BiCrO3 in P21/c
functional: r2SCAN
mean spins with what they induce (Cr): 2.93 μB

V3OF5 in C2/m
functional: r²SCAN+U
shear modulus: 42.4 GPa
Young's modulus: 115 GPa
Poisson ratio: 0.35
density: 4.10 g/cm³
hydrostatic bulk modulus: 126 GPa
universal anisotropy index: 3.2

Hf4GaC2 in Cmcm
functional: r2SCAN
elastic constant (C11): 338 GPa
elastic constant (C12): 116 GPa
elastic constant (C13): 95.2 GPa
elastic constant (C22): 289 GPa
elastic constant (C23): 114 GPa
elastic constant (C33): 304 GPa

Cu5Au4Zn in C2/m
functional: r2SCAN
mean interband ε2 from 800 to 2500 nm: 17